Simulation summary

## Sr3BeN2O (space group P4/mmm), (110) surface, 10.6 Å film
DFT-r2SCAN results
surface energy: 0.61 J/m2

## Ti2Pd3Ag (space group P4/mmm), (101) surface, 11.0 Å film
DFT-HSE06 results
remark: doubtful: it includes the strain energy of another functional's geometry
surface energy: 1.59 J/m2

## C2Ge13Si (space group P1), Pb replacing Ge (site 2 of 13), 1 out of 26
DFT-HSE06 results
computed gap between the highest occupied and lowest unoccupied levels: 0.043 eV

## Ta3AgAu (space group I4mm)
r2SCAN+SOC results
density of states within about 0.4 eV of the Fermi energy: 0.574 states/eV per atom
energy relative to the composition-weighted average of Ta3Ag2 and Ta3Au2 in their I4/mmm forms: -5.886 meV/atom

## O3OsTl (space group R-3), (11-20) surface plane, d_slab = 10.7 Å
DFT-r2SCAN results
mean NN distance: 2.016 Å
z_max − z_min of the slab's atomic positions: 10.31 Å
minimum atomic pair distance r_min: 1.743 Å

## Ba3Nb2O9Sc (space group P-3m1), neutral antisite Sc on the Nb sublattice, 45-atom cell, chemical potentials of the pure elements
DFT-r2SCAN results
defect formation enthalpy ΔHf: -2.88 eV

## Al3AsInSb3 (space group Amm2), neutral antisite As on the In sublattice, 32-atom host supercell
DFT-HSE06 results
computed maximum gap around the Fermi energy: 0.829 eV
computed gap between the highest occupied and lowest unoccupied levels: 0.829 eV

## Ir5PZr (space group P4/mmm), Nb replacing Zr, 1 out of 4
r2SCAN+SOC results
substitutional energy: 0.36 eV

## Ge3Mg4SnSr2 (space group C222), Na replacing Sr, 1 out of 6
DFT-r2SCAN results
density of states within about 0.4 eV of the Fermi energy: 0.248 states/eV per atom

## SrIrZn2 (space group P63/mmc)
DFT-PBEsol results
density of states within about 0.2 eV of the Fermi energy: 0.553 states/eV per atom

## Ag2Al2Cu3 (space group R3m), neutral C in an interstitial position, 28-atom cell, chemical potentials of the pure elements
BEEF-vdW results
remark: doubtful: it includes the strain energy of another functional's geometry
defect formation enthalpy ΔHf: 2.30 eV

## Bi2GaY6 (space group P31m), La replacing Y (11-fold site), 1 out of 18
DFT-r2SCAN results
density of states within about 0.4 eV of the Fermi energy: 1.204 states/eV per atom